Computed values

1. pristine (110) face of RuAl, ordered monolayer of the carboxylic acid C8H8O2 (R-COOH → RCOO* + ½ H2, R = benzyl), molecular coverage 3.19 nm⁻², 2 per periodic cell: BEEF-vdW on rev-vdW-DF2 geometries (remark: not checked against measurements; r2SCAN+rVV10's magnetism here may be an artefact) work function of the bare surface 4.91 eV